Q: What does r2SCAN+U give for CdPuO4 in Cmmm?
A: The total magnetic moment per atom is 0.00 μB/atom.

Task: estimate the DFT (r2SCAN) result for Fe$_2$Pd$_8$In in C2/m.
Answer: total magnetic moment per atom 0.76 μB/atom